Computed values

| compound | space group | case | theory | ħω_min of the three I normal modes (frozen host) [meV] | I LVM energy (middle of 3 modes, fixed host) [meV] | highest of the three localised-mode energies of iodine (frozen host) [meV] |
|---|---|---|---|---|---|---|
| AlOs | Pm-3m, No. 221 | iodine hopping between interstitial positions, I on an Al site with the Al atom pushed out at rest, highest saddle for 3D diffusion, I coordinated by 3 Os and 6 Al, host Os displaced from lattice sites | DFT (r2SCAN) | 24 | 26 | 36 |